First-principles data

The (11-20) surface of CaCuSb (P63/mmc) (8.8 Å film) was studied in r²SCAN, where its valence band maximum below the vacuum level equals 4.05 eV. The (001) surface plane of NbPtSi (Pnma) (11.0 Å film) was studied in r²SCAN, where its electron work function equals 4.48 eV. Within r²SCAN, Ti substituting for Zr (site 2 of 2) in Zr3V2C5 (R-3m) (1 in 12) (remark: doubtful: the cells may differ in a second way, such as a distortion that only some of them made, so their differences needn't come from the stated change) is found to have a length of lattice vector a of 3.186 angstrom, a c-axis lattice parameter of 38.37 angstrom and a lattice volume change on a per-atom basis of -1.062 %. The (110) surface plane of Ti₂TaSn (P4/mmm) (4.8 Å film) was studied in GGA-PBEsol, where its electron work function equals 4.52 eV. Within r²SCAN, the (112̄0) surface plane of AuInSb (P3m1) (10.1 Å film) is found to have a density of states within about 0.2 eV of the Fermi energy of 0.489 states/eV per atom. Within HSE06+D3(BJ), a neutral Cl monovacancy in Al₂Te₂ClI (Cm) (36-atom cell) is found to have a theoretical widest band gap in the vicinity of the Fermi level of 1.554 eV, a theoretical energy gap between occupied and unoccupied states of 1.554 eV, a M_tot per cell of 1 Bohr magnetons and a largest atomic spin magnetic moment of 0.206 Bohr magnetons. Within MACE-MPA-0 (machine-learned potential), a neutral Ti antisite on the Mo site in Ti₃MoSi₄ (Pm) (32-atom cell, from the pure elements) is found to have a defect formation enthalpy ΔH_f of -0.91 eV. Sn on the Al site in WFe₄Al (F4̄3m) (1 in 4) was studied in PBEsol+DMFT, where its largest paramagnetic-state d-shell local moment at long times equals 0.968 Bohr magnetons and its largest instantaneous d-electron local moment equals 2.015 Bohr magnetons. A neutral Zn vacancy (next to 3 S and 1 Se) in Cd2Zn3S2Se3 (Cm) (30-atom cell) was studied in HSE (remark: doubtful: the moment doesn't fit the electron count, so bands are partly filled on this k-mesh), where its theoretical widest band gap in the vicinity of the Fermi level equals 1.855 eV, its theoretical energy gap between occupied and unoccupied states equals 0.000 eV, its M_tot per cell equals 1 Bohr magnetons and its largest atomic spin magnetic moment equals 0.270 Bohr magnetons. Within DFT-LDA, the (101̄0) surface plane of Pd₆SnTe₂ (P6̄2m) (6.4 Å film) is found to have a density of states within about 0.2 eV of the Fermi energy of 0.531 states/eV per atom. BaAg3Sb2 (C2/m) was studied in r²SCAN+SOC, where its density of states within about 0.4 eV of the Fermi energy equals 0.221 states/eV per atom. Within rVV10, As on the Se site (site 2 of 2) in NbSe₂ (Cm) (1 in 24) is found to have a substitutional energy of 1.43 eV. VCrRuGa (F4̄3m) was studied in r²SCAN (remark: doubtful), where its density of states within about 0.2 eV of the Fermi energy equals 0.506 states/eV per atom, its Fermi velocity averaged over the Fermi surface equals 2.977 10⁵ m/s, its spin polarisation of the electronic states near the Fermi level equals -92.82 % and its largest atomic spin magnetic moment equals 2.771 Bohr magnetons. Within GGA-PBEsol, UPdIn (P6̄2m) is found to have a length of lattice vector a of 7.163 angstrom and a c-axis lattice parameter of 4.223 angstrom. Experimentally, it has a = 7.414 Å (Fe2P type). Within r²SCAN, a neutral Pb monovacancy (site 1 of 4) in Pb₇SeTe₆ (P1̄) (28-atom cell) is found to have a theoretical widest band gap in the vicinity of the Fermi level of 1.153 eV and a theoretical energy gap between occupied and unoccupied states of 0.000 eV. Na on the Y site in fergusonite YVO₄ (1 in 4) was studied in LAK (remark: doubtful: the moment doesn't fit the electron count, so bands are partly filled on this k-mesh), where its M_tot per cell equals 0.640 Bohr magnetons and its largest atomic spin magnetic moment equals 0.132 Bohr magnetons. A neutral O monovacancy (site 6 of 8) in CdSn₆ZnO₈ (Pm) (32-atom cell, from the pure elements) was studied in rVV10, where its defect formation enthalpy ΔH_f equals 2.70 eV. Within GGA-PBEsol, a neutral H interstitial in La6IrP2Se3 (P-1) (36-atom cell) is found to have a density of states within about 0.4 eV of the Fermi energy of 0.477 states/eV per atom. Na on the Sr site in SrAuIn₂Ge (I4mm) (1 in 5) was studied in r²SCAN, where its density of states within about 0.4 eV of the Fermi energy equals 0.252 states/eV per atom. Ag₂TlAlS₄ (I4̄) was studied in M08-SO, where its theoretical band-gap energy equals 3.62 eV. Within DFT-LDA, Ca substituting for K in K2Ag2TiSe4 (C222) (1 in 8) is found to have a M_tot per cell of 0.987 Bohr magnetons and a largest atomic spin magnetic moment of 0.330 Bohr magnetons. Within r²SCAN, Mn₃FePt₄Ni₅ (Cm) (remark: not the ground state) is found to have a Fe–neighbour distance averaged over the 12 closest atoms of 2.633 angstrom and a Mn–neighbour distance averaged over the 12 closest atoms of 2.653 angstrom. Al2O3 (Pbcn) was studied in TPSSh, where its theoretical widest band gap in the vicinity of the Fermi level equals 6.844 eV and its theoretical energy gap between occupied and unoccupied states equals 6.844 eV. In the lab, Al2O3 (phase not stated) shows a band gap of 8.8 eV. Within r²SCAN, the (101) surface of BaGd2PdO5 (P4/mbm) (4.4 Å film) is found to have a specific surface energy of 1.24 J m-2.